With GGA-PBEsol, we obtain for trigonal Au₂AgSn₂ (P3m1, trigonal) an electronic density of states near the Fermi level (within about 0.2 eV) of 0.357 states/eV per atom.
With PBE+rVV10L, we obtain for rhombohedral Zr₄C₃N (R-3m, rhombohedral) an electronic density of states near the Fermi level (within about 0.2 eV) of 0.169 states/eV per atom.
Calculations on AgBiO3 (R-3) with GGA-PBEsol yield an electronic density of states near the Fermi level (within about 0.2 eV) of 0.796 states/eV per atom.
Calculations on NaCl-type hafnium(IV) carbide with LDA (VWN) yield an electronic density of states near the Fermi level (within about 0.2 eV) of 0.146 states/eV per atom.
With r²SCAN, we obtain for hexagonal Fe₆GaBi (P-6m2, hexagonal) (spin polarization neglected) an electronic density of states near the Fermi level (within about 0.2 eV) of 2.474 states/eV per atom and a total energy with respect to the ferromagnetically initialised solution of 1049 meV per Fe atom.
Calculations on tetragonal Hf₂NbCN₂ (I4mm, tetragonal) with GGA-PBEsol yield an electronic density of states near the Fermi level (within about 0.2 eV) of 0.290 states/eV per atom, an isotropically averaged Drude plasma energy of 6.771 eV, a Drude ħω_p (ab-plane component) of 7.843 eV, an intraband plasma frequency ωp (E ∥ c) of 3.813 eV, a product of resistivity and electron mean free path, averaged over directions of 8.821 10⁻¹⁶ Ω m² and a resistivity–mean free path product in the basal plane of 6.815 10⁻¹⁶ Ω m².
With r²SCAN, we obtain for rock-salt TaC (Fm-3m) an electronic density of states near the Fermi level (within about 0.2 eV) of 0.299 states/eV per atom, an avg. Fermi velocity vF of 10.18 10⁵ m/s, a polycrystalline shear modulus in the Voigt-Reuss-Hill approximation of 227.3 GPa, an isotropic Young's modulus in the Voigt–Reuss–Hill (VRH) scheme of 557.7 GPa, an elastic tensor component C11 of 739.7 GPa and an elastic tensor component C12 of 140.7 GPa. As measured, it has a shear modulus of 220 GPa (B1, 300 K), a Young's modulus of 550 GPa, a C11 of 595 GPa (B1, single crystal, ultrasonics) and a C12 of 150 GPa (B1, single crystal, neutron data).
Calculations on La2MnSnO6 (Fm-3m) (at 10 GPa) with r²SCAN (remark: doubtful) yield an electronic density of states near the Fermi level (within about 0.2 eV) of 0.264 states/eV per atom and a spin polarization near the Fermi level of 41.81 %.
Calculations on cubic SnV₃Ge₄ (P-43m, cubic) with r²SCAN yield an electronic density of states near the Fermi level (within about 0.2 eV) of 0.794 states/eV per atom, a spin polarization near the Fermi level of 98.29 % and a largest on-site spin moment of 1.208 μB.
Calculations on PtBi (P63/mmc) (on the lattice of PtSn) with GGA-PBE yield an electronic density of states near the Fermi level (within about 0.2 eV) of 0.444 states/eV per atom and an avg. Fermi velocity vF of 8.726 10⁵ m/s.
Calculations on cubic PtNiSi (F-43m, cubic) (P = 2.5 GPa) with GGA-PBEsol yield an electronic density of states near the Fermi level (within about 0.2 eV) of 0.587 states/eV per atom and an avg. Fermi velocity vF of 6.844 10⁵ m/s.
Calculations on R8 germanium (R-3, rhombohedral) with GGA-PBE yield an electronic density of states near the Fermi level (within about 0.2 eV) of 0.137 states/eV per atom, a polycrystalline shear modulus in the Voigt-Reuss-Hill approximation of 38.81 GPa, an isotropic Young's modulus in the Voigt–Reuss–Hill (VRH) scheme of 94.39 GPa and an E − E(P63/mmc) of 130.8 meV per atom. In experiments on Ge (Fd-3m), the shear modulus is 56.4 GPa (treated as isotropic solid). In experiments on Ge (cubic, Fd-3m), the Young's modulus is 130.3 GPa (298 K).
With GGA-PBE, we obtain for NiPd (Pm-3m) (at 1.5 GPa) (remark: doubtful) an electronic density of states near the Fermi level (within about 0.2 eV) of 1.418 states/eV per atom.
With MS2, we obtain for cubic MnFe (Pm-3m, cubic) an electronic density of states near the Fermi level (within about 0.2 eV) of 0.797 states/eV per atom, an avg. Fermi velocity vF of 4.103 10⁵ m/s, a spin polarization near the Fermi level of 80.78 % and a largest on-site spin moment of 2.640 μB.
With GGA-PBE, we obtain for orthorhombic RhCo₃ (Cmmm, orthorhombic) an electronic density of states near the Fermi level (within about 0.2 eV) of 1.329 states/eV per atom, a spin polarization near the Fermi level of -58.99 % and a largest on-site spin moment of 1.852 μB.
With r2SCAN+D3(BJ), we obtain for HfTiSe2Te2 (P3m1) (-1.5% biaxial strain in the (0001) plane) an electronic density of states near the Fermi level (within about 0.2 eV) of 0.250 states/eV per atom, a ΔE vs. the undeformed cell of 4.543 meV per atom and an average in-plane stress (tensile positive) of -1.655 GPa.
Calculations on hexagonal diamond Sn (P63/mmc) (-3% biaxial strain in the (11-20) plane, other dimensions held) with GGA-PBE yield an electronic density of states near the Fermi level (within about 0.2 eV) of 0.048 states/eV per atom, a ΔE vs. the undeformed cell of 20.01 meV per atom and an average in-plane stress (tensile positive) of -3.049 GPa.
Calculations on hexagonal TaSiC₂ (P6₃mc, hexagonal) (+3% axial strain in the [1-100] direction) with TPSS yield an electronic density of states near the Fermi level (within about 0.2 eV) of 0.347 states/eV per atom.
With GGA-PBE, we obtain for antiperovskite Fe₃ZnC ((001) biaxial strain, ε = -0.8%) an electronic density of states near the Fermi level (within about 0.2 eV) of 0.714 states/eV per atom, a spin polarization near the Fermi level of -72.68 %, a largest on-site spin moment of 1.510 μB, a ΔE vs. the undeformed cell of 2.193 meV per atom and an average in-plane stress (tensile positive) of -3.889 GPa.
With r²SCAN, we obtain for Heusler Cu₂CoSn (remark: doubtful) an electronic density of states near the Fermi level (within about 0.2 eV) of 0.916 states/eV per atom, an avg. Fermi velocity vF of 3.062 10⁵ m/s and a spin polarization near the Fermi level of -69.70 %.
With GGA-PBEsol, we obtain for trigonal ZrMoCN (P-3m1, trigonal) ((0001) biaxial strain, ε = +3%) an electronic density of states near the Fermi level (within about 0.2 eV) of 0.597 states/eV per atom, a ΔE vs. the undeformed cell of 21.33 meV per atom and an average in-plane stress (tensile positive) of 8.937 GPa.
Calculations on TiC (P63/mmc) with GGA-PBEsol yield an electronic density of states near the Fermi level (within about 0.2 eV) of 0.131 states/eV per atom.
With WC, we obtain for TaW2Mo (P2/m) (-2% uniaxial strain along [010]) an electronic density of states near the Fermi level (within about 0.2 eV) of 0.379 states/eV per atom and an avg. Fermi velocity vF of 7.785 10⁵ m/s.
With PBE+D3(BJ), we obtain for Bi4P3Cl3 (C2/m) (-0.75% biaxial strain in the (001) plane) an electronic density of states near the Fermi level (within about 0.2 eV) of 0.301 states/eV per atom, a ΔE vs. the undeformed cell of 0.608 meV per atom and an average in-plane stress (tensile positive) of -0.445 GPa.
Calculations on hexagonal TiHfSe₄ (P-6m2, hexagonal) (using the TiReSe₄ cell parameters) with LDA yield an electronic density of states near the Fermi level (within about 0.2 eV) of 0.296 states/eV per atom.
Calculations on orthorhombic AuTe₂I (Pmma, orthorhombic) ((001) biaxial strain, ε = -2%) with GGA-PBEsol (remark: doubtful) yield an electronic density of states near the Fermi level (within about 0.2 eV) of 0.121 states/eV per atom.
With LDA, we obtain for rhombohedral CuInF₄ (R-3m, rhombohedral) (remark: doubtful) an electronic density of states near the Fermi level (within about 0.2 eV) of 0.376 states/eV per atom and a spin polarization near the Fermi level of -58.35 %.
Calculations on Na2AgSn (P63/mmc) (+1.5% uniaxial strain along [0001]) with GGA-PBEsol yield an electronic density of states near the Fermi level (within about 0.2 eV) of 0.550 states/eV per atom.
With SCAN, we obtain for cubic TiWCo₄ (F-43m, cubic) an electronic density of states near the Fermi level (within about 0.2 eV) of 0.790 states/eV per atom, a spin polarization near the Fermi level of 9.47 % and a largest on-site spin moment of 1.487 μB.
With GGA-PBE, we obtain for LiMgPtSn (F-43m) an electronic density of states near the Fermi level (within about 0.2 eV) of 0.278 states/eV per atom, an avg. Fermi velocity vF of 9.585 10⁵ m/s, a polycrystalline shear modulus in the Voigt-Reuss-Hill approximation of 42.26 GPa, an isotropic Young's modulus in the Voigt–Reuss–Hill (VRH) scheme of 109.4 GPa, an elastic tensor component C11 of 114.9 GPa and an elastic tensor component C12 of 75.51 GPa.
Calculations on trigonal Ag₂CuIn (P3m1, trigonal) ((0001) plane strained biaxially by +1.5%, remaining dimensions unchanged) with rev-vdW-DF2 (remark: doubtful: the k-mesh, or the interpolation on it, may be too coarse) yield an electronic density of states near the Fermi level (within about 0.2 eV) of 0.308 states/eV per atom.
Calculations on tetragonal CaCuZrO₄ (I4mm, tetragonal) with GGA-PBE (remark: doubtful) yield an electronic density of states near the Fermi level (within about 0.2 eV) of 0.095 states/eV per atom.